## low quartz (silica), B interstitial, charge +1, atom: O with 1 B at 1.31 Å and 1 Si at 1.63 Å, part of the defect
DFT (r2SCAN) results
remark: the vacancy's electrons may be shared out unevenly
ground-state partial charge on oxygen from Bader analysis: -1.61 e
Δq_Bader(O) relative to the pristine bulk: 0.01 e

## HZO [#7], complex of an O vacancy defect and a H interstitial, polar orthorhombic phase, Hf and Zr in alternate (001) planes, charge +1, on the O site with 2 Hf at 2.04 to 2.14 Å and 1 Zr at 2.17 Å
DFT (r2SCAN) results
remark: the H fills the vacancy
q_Bader(O) averaged over 2 atoms 4.2 Å from the defect center: -1.33 e
net Bader charge of one oxygen atom located 4.3 Å from the centre of the defect: -1.33 e

## bare amorphous InGaZnO4, surface O atom (bonded to 2 Ga, and to B of the adsorbate; 0.4 Å below the adsorbate-free surface's top heavy atom) beside intact adsorbed BCl3, coverage 0.86 per nm²
r2SCAN on r2SCAN+rVV10 geometries results
remark: one small patch, and a learned potential made the glass; partly dissociated, with a bond stretched by over 18%; at best metastable, as a reacted form is lower
initial-state Bader charge of O (no core hole): -1.45 e
q_Bader(O) with the core hole (hole charge included): -0.87 e

## fluorinated wurtzite ZnO(10-10), with 11.9 F per nm², surface O atom (bonded to 2 Zn, and to Mo of the adsorbate; 1.7 Å below the adsorbate-free surface's top heavy atom) beside reacted MoO2Cl2 (split into ClMoO2 (on F, O and Zn) and Cl (on Zn)), coverage 0.75 per nm²
r2SCAN on r2SCAN+rVV10 geometries results
remark: the surface is metastable, as it has a lower form; other products may be lower
initial-state Bader charge of O (no core hole): -1.16 e
q_Bader(O) with the core hole (hole charge included): -0.75 e

## a-Al2O3 (7.2 OH/nm²), surface O atom (bonded to H and Al, and to W of the adsorbate; 0.1 Å below the adsorbate-free surface's top heavy atom) beside intact adsorbed WF6, coverage 0.90 per nm²
r2SCAN on r2SCAN+rVV10 geometries results
remark: one small patch, and a learned potential made the glass; the surface is metastable, as it has a lower form; a bond of the surface opens
initial-state Bader charge of O (no core hole): -1.34 e
q_Bader(O) with the core hole (hole charge included): -0.82 e

## cassiterite (tin dioxide), Mg-on-Sn substitution, charge -2
DFT (r2SCAN) results
q_Bader(O) averaged over 6 atoms 2.1 Å from the defect center: -1.32 e
q_Bader(Sn) averaged over 2 atoms 3.1 Å from the defect center: 2.56 e
q_Bader(O) averaged over 4 atoms 3.6 Å from the defect center: -1.29 e
q_Bader(Sn) averaged over 3 atoms 3.7 Å from the defect center: 2.56 e

## a-HfO2 (6.7 OH/nm²), O atom (bonded to C, and to 2 Hf of the surface) of intact adsorbed acetone, coverage 0.84 per nm²
r2SCAN on r2SCAN+rVV10 geometries results
remark: one small patch, and a learned potential made the glass; a bond of the surface opens
initial-state Bader charge of O (no core hole): -1.26 e
q_Bader(O) with the core hole (hole charge included): -0.74 e
screening electrons gained by the adsorbate with the core hole (Bader count, which overstates charge transfer): 0.32

## silicon carbide [#216], O solute atom at an C lattice site, coherent TB on (111),, a rotation twin, charge 0
DFT (r2SCAN) results
remark: the charge may not stay on the guest
Bader charge of O at the site nearest the fault plane: -1.72 e
nearest-neighbor distance of O on the site nearest the fault plane: 1.857 Å
Bader charge on O in the bulk-like region far from the fault: -1.72 e
shortest interatomic distance to O at a site far from the fault: 1.873 Å
relaxation volume far from the fault: 0.4 Å3

## Ge(100)-(2×1), with one OH and one H on each dimer, and every OH on the same side of the row, surface O atom (bonded to H and Ge, and to Mo of the adsorbate; level with the adsorbate-free surface's top heavy atom) beside the adsorbed product of the step O-H* + MoO2Cl2 → O-MoO2Cl* + HCl, coverage 0.78 per nm²
r2SCAN on r2SCAN+rVV10 geometries results
remark: the product may have lower forms
initial-state Bader charge of O (no core hole): -1.25 e
q_Bader(O) with the core hole (hole charge included): -0.88 e

## bare, unpassivated (100) TiN, O atom (bonded to C and Si, and to Ti of the surface) of intact adsorbed SiMe3(OMe), coverage 0.86 per nm²
r2SCAN on r2SCAN+rVV10 geometries results
remark: the hole is probably overscreened in this small cell
q_Bader(O) with the core hole (hole charge included): -0.83 e
screening electrons gained by the adsorbate with the core hole (Bader count, which overstates charge transfer): 0.50

## orthorhombic Hf0.5Zr0.5O2 sandwiched between two TiN(111) electrodes with 5.6 extra O/nm², O atom (bonded to 3 Zr at 2.13 to 2.41 Å and 2 Hf at 2.28 to 2.31 Å; 5.2 Å into the orthorhombic Hf0.5Zr0.5O2 from the electrode's outer plane that the polarization points towards) in a stack
DFT (r2SCAN) results
remark: one small model of the interface; the oxide has a head-to-head domain wall
ground-state atoms-in-molecules (AIM) charge on O: -1.30 e

## hydroxylated m-ZrO2(-111) at a bridging OH coverage of 4.5 nm⁻², O atom (bonded to H and C, and to Zr of the surface; donating an H bond to O) of intact adsorbed acetylacetone (enol), coverage 0.75 per nm²
r2SCAN on r2SCAN+rVV10 geometries results
remark: at best metastable, as a reacted form is lower; a bond of the surface opens
initial-state Bader charge of O (no core hole): -1.27 e
q_Bader(O) with the core hole (hole charge included): -0.76 e
screening electrons gained by the adsorbate with the core hole (Bader count, which overstates charge transfer): 0.19

## cubic scandium oxide, complex of a F-on-O substitution and a H interstitial, charge 0, atom: O with 4 Sc at 2.03 to 2.18 Å, 4.2 Å from the defect
DFT (r2SCAN) results
ground-state partial charge on oxygen from Bader analysis: -1.37 e
Δq_Bader(O) relative to the pristine bulk: 0.01 e

## uncovered (0001) face of ruthenium, O atom (bonded to C, and to Ru of the surface; one of 2 alike) of intact adsorbed CoCp(CO)2, coverage 0.99 per nm²
r2SCAN on r2SCAN+rVV10 geometries results
remark: at best metastable, as a reacted form is lower
initial-state Bader charge of O (no core hole): -1.12 e
q_Bader(O) with the core hole (hole charge included): -0.75 e
screening electrons gained by the adsorbate with the core hole (Bader count, which overstates charge transfer): 0.85

## bare Si(100), with buckled dimers (p(2×2)), O atom (bonded to H and O) of intact adsorbed H2O2, coverage 0.85 per nm²
r2SCAN on r2SCAN+rVV10 geometries results
remark: at best metastable, as a reacted form is lower; less sure, as electrons probably drifted into a level that the hole pulls down
q_Bader(O) with the core hole (hole charge included): -0.46 e
screening electrons gained by the adsorbate with the core hole (Bader count, which overstates charge transfer): 0.81

## β-Ga2O3 [C2/m], Sn on Ga's site next to a vacancy of Ga, charge -2, on the Ga site with 4 O at 1.84 to 1.87 Å, atom: O with 2 Ga at 1.83 to 1.93 Å and 1 Sn at 2.06 Å, 1.9 Å from the defect
DFT (r2SCAN) results
ground-state partial charge on oxygen from Bader analysis: -1.29 e
Δq_Bader(O) relative to the pristine bulk: 0.01 e

## 0.5 ML O(3-fold hollow)/Mo(110)-(2×1), surface O atom (bonded to 2 Mo, and to B of the adsorbate; 0.6 Å above the adsorbate-free surface's top heavy atom) beside reacted BCl3 (split into BCl2 (on Mo and O) and Cl (on Mo)), coverage 0.89 per nm²
r2SCAN on r2SCAN+rVV10 geometries results
remark: other products may be lower
initial-state Bader charge of O (no core hole): -1.46 e
q_Bader(O) with the core hole (hole charge included): -0.90 e

## cubic yttrium oxide [#206], complex of a H interstitial and the O self-interstitial, charge -1
DFT (r2SCAN) results
net Bader charge of one oxygen atom located 0.5 Å from the centre of the defect: -1.42 e
net Bader charge of one oxygen atom located 1.9 Å from the centre of the defect: -1.44 e
q_Bader(Y) averaged over 2 atoms 2.2 Å from the defect center: 2.21 e
net Bader charge of one yttrium atom located 2.5 Å from the centre of the defect: 2.23 e
net Bader charge of one oxygen atom located 2.5 Å from the centre of the defect: -1.45 e
net Bader charge of one oxygen atom located 2.7 Å from the centre of the defect: -1.45 e

## hydroxylated (001) surface of anatase TiO2 with 4.7 terminal OH groups per nm², surface O atom (bonded to H and Ti, and to Ti of the adsorbate; donating an H bond to O; 0.2 Å below the adsorbate-free surface's top heavy atom) beside the adsorbed product of the step O-Ti(NMe2)3* + H2O → O-Ti(NMe2)2(OH)* + HNMe2 (earlier: Ti(NMe2)4 binds at O-H and loses NMe2 as HNMe2), coverage 0.78 per nm²
r2SCAN on r2SCAN+rVV10 geometries results
remark: the real surface's full reconstruction is left out; the product may have lower forms
initial-state Bader charge of O (no core hole): -1.26 e
q_Bader(O) with the core hole (hole charge included): -0.84 e

## amorphous Al2O3 between Mo(110) electrodes with 6.2 more O per nm², O atom (bonded to 1 Al at 1.83 Å and 4 Mo at 2.21 to 2.54 Å; 1.2 Å outside the electrode's outer plane) in a stack
DFT (r2SCAN) results
remark: one small model of the interface; the stack has a lower, rebuilt form
ground-state atoms-in-molecules (AIM) charge on O: -1.41 e

## NH2/NH-terminated a-Si3N4 (4.3 NH2 nm⁻², 4.3 NH nm⁻²), O atom (bonded to Ru, and to Si of the surface) of intact adsorbed RuO4, coverage 0.86 per nm²
r2SCAN on r2SCAN+rVV10 geometries results
remark: one small patch, and a learned potential made the glass; the surface is metastable, as it has a lower form; a bond of the surface opens; less sure, as electrons probably drifted into a level that the hole pulls down
q_Bader(O) with the core hole (hole charge included): -0.79 e
screening electrons gained by the adsorbate with the core hole (Bader count, which overstates charge transfer): 0.37

## bixbyite In2O3 [Ia-3], F on O's site next to interstitial F, charge 0
DFT (r2SCAN) results
net Bader charge of one oxygen atom located 4.0 Å from the centre of the defect: -1.28 e
net Bader charge of one oxygen atom located 5.1 Å from the centre of the defect: -1.28 e
net Bader charge of one indium atom located 5.3 Å from the centre of the defect: 1.94 e

## W(110)/a-Al2O3/W(110) stack with 6.2 extra O atoms per nm², O atom (bonded to 3 Al at 1.75 to 1.83 Å; 3.3 Å into the amorphous Al2O3 from the electrode's outer plane) in a stack
DFT (r2SCAN) results
remark: one small model of the interface; the stack has a lower, rebuilt form
ground-state atoms-in-molecules (AIM) charge on O: -1.74 e
electron gain Δn at the core-hole site (bands within ~1 eV of EF): -0.01

## H-terminated Si0.5Ge0.5(100)-(2×1) (one H per dimer atom), O atom (in C5H11O2; bonded to C, and to Si of the surface) of reacted tBuCOOH (turned into C5H11O2 (with H from the slab, on Si)), coverage 0.82 per nm²
r2SCAN on r2SCAN+rVV10 geometries results
remark: one random arrangement of the alloy; other products may be lower
initial-state Bader charge of O (no core hole): -1.41 e
q_Bader(O) with the core hole (hole charge included): -0.83 e
screening electrons gained by the adsorbate with the core hole (Bader count, which overstates charge transfer): 0.21